Computed values

orthorhombic MnErGe [Pnma] by r2SCAN => average Er Bader charge 1.47 e, average Mn Bader charge 0.19 e, average Ge Bader charge -1.67 e
tetragonal InRu₅Sc₄ [P4/mmm] by r2SCAN => average Sc Bader charge 1.49 e, average Ru Bader charge -1.28 e, average In Bader charge 0.46 e
ScPd3Ga2 [P-3m1] by r2SCAN => average Sc Bader charge 1.63 e, average Pd Bader charge -0.79 e, average Ga Bader charge 0.37 e
rhombohedral Zn₇Ti₆ [R3̄m] by r2SCAN => average Ti Bader charge 0.82 e, average Zn Bader charge -0.70 e
ScCuAg [P4/mmm] by r2SCAN => average Sc Bader charge 1.56 e, average Cu Bader charge -0.67 e, average Ag Bader charge -0.89 e
orthorhombic Sn₁₆CaSr₃ [Imm2] by r2SCAN => average Sr Bader charge 1.34 e, average Ca Bader charge 1.36 e, average Sn Bader charge -0.34 e
rhombohedral Bi₂PtCs₅ [R3̄m] by r2SCAN+rVV10 => average Cs Bader charge 0.65 e, average Pt Bader charge -1.03 e, average Bi Bader charge -1.11 e
rhombohedral ScTlCs₂Br₆ [R3̄] by r2SCAN+rVV10 => average Cs Bader charge 0.87 e, average Tl Bader charge 0.68 e, average Sc Bader charge 1.92 e, average Br Bader charge -0.73 e
tetragonal RuCoCaAs₂ [I4̄m2] by r2SCAN => average Ca Bader charge 1.45 e, average Co Bader charge 0.06 e, average Ru Bader charge -0.29 e, average As Bader charge -0.61 e
triclinic C₁₄H₁₂N₂O [P1̄] by r2SCAN+rVV10 => average C Bader charge 0.21 e, average H Bader charge 0.06 e, average O Bader charge -1.14 e, average N Bader charge -1.27 e
tetragonal PtCrZr₂ [P4/mmm] by r2SCAN => average Zr Bader charge 1.29 e, average Cr Bader charge -0.78 e, average Pt Bader charge -1.79 e
triclinic C₈H₈O₃ [P1̄] by r2SCAN+rVV10 => average C Bader charge 0.26 e, average H Bader charge 0.20 e, average O Bader charge -1.23 e
trigonal SnYTlBr₆ [P3̄1c] by r2SCAN+rVV10 => average Tl Bader charge 0.73 e, average Y Bader charge 2.08 e, average Sn Bader charge 1.22 e, average Br Bader charge -0.67 e
orthorhombic GaTeBr [Cmc2₁] by r2SCAN+rVV10 => average Ga Bader charge 0.86 e, average Te Bader charge -0.33 e, average Br Bader charge -0.53 e
marcasite-type Bi₂Pt by r2SCAN+rVV10 => average Pt Bader charge -0.86 e, average Bi Bader charge 0.43 e
orthorhombic Cr₂V [Cmcm] by r2SCAN => average V Bader charge 0.46 e, average Cr Bader charge -0.23 e
tetragonal Al₆Au₂Ca₂Si₃ [I4mm] by r2SCAN => average Ca Bader charge 1.40 e, average Au Bader charge -3.35 e, average Al Bader charge 1.70 e, average Si Bader charge -2.11 e
Cs2CaHgCl6 [Fm-3m] by r2SCAN+rVV10 => average Cs Bader charge 0.88 e, average Ca Bader charge 1.58 e, average Hg Bader charge 1.00 e, average Cl Bader charge -0.72 e
hexagonal Fe₂Cs₃Br₉ [P6₃/mmc] by r2SCAN+U+rVV10 => average Cs Bader charge 0.86 e, average Fe Bader charge 1.47 e, average Br Bader charge -0.61 e
tetragonal VCs₄S₄ [P4₂/nmc] by r2SCAN+rVV10 => average Cs Bader charge 0.79 e, average V Bader charge 1.56 e, average S Bader charge -1.18 e
tetragonal VTl₄Se₄ [I4̄2m] by r2SCAN+rVV10 => average Tl Bader charge 0.52 e, average V Bader charge 1.37 e, average Se Bader charge -0.86 e
tetragonal Ga₂AuRh₃ [P4/mmm] by r2SCAN => average Rh Bader charge -0.41 e, average Au Bader charge -0.20 e, average Ga Bader charge 0.71 e
triclinic C₁₀H₂₀N₂O₃ [P1] by r2SCAN+rVV10 => average C Bader charge 0.48 e, average H Bader charge 0.08 e, average O Bader charge -1.24 e, average N Bader charge -1.30 e
monoclinic Ru₂Ca₃Ge₄ [C2/m] by r2SCAN => average Ca Bader charge 1.38 e, average Ru Bader charge -0.79 e, average Ge Bader charge -0.64 e
Cs2VO(P2O7) [Pnma] by r2SCAN+U => average Cs Bader charge 0.92 e, average V Bader charge 2.16 e, average P Bader charge 3.86 e, average O Bader charge -1.46 e
monoclinic V₃Hg₂Br₈ [C2/m] by r2SCAN+U+rVV10 => average Hg Bader charge 0.05 e, average V Bader charge 1.52 e, average Br Bader charge -0.58 e
tetragonal AlW₂Si [P4mm] by r2SCAN => average W Bader charge -0.61 e, average Al Bader charge 1.86 e, average Si Bader charge -0.65 e
triclinic C₁₆H₁₅N₃O₅ [P1̄] by r2SCAN+rVV10 => average C Bader charge 0.31 e, average H Bader charge 0.13 e, average O Bader charge -0.91 e, average N Bader charge -0.78 e
LaSe2 [P4/nmm] by r2SCAN+rVV10 => average La Bader charge 1.83 e, average Se Bader charge -0.91 e
TiTeSe [P21/m] by r2SCAN+rVV10 => average Ti Bader charge 1.59 e, average Te Bader charge -0.68 e, average Se Bader charge -0.91 e
orthorhombic Sn₃NiCa [Cmmm] by r2SCAN => average Ca Bader charge 1.40 e, average Ni Bader charge -0.62 e, average Sn Bader charge -0.26 e
tetragonal Sn₂Ni₉Ta [P4/mmm] by r2SCAN => average Ta Bader charge 1.36 e, average Ni Bader charge -0.27 e, average Sn Bader charge 0.54 e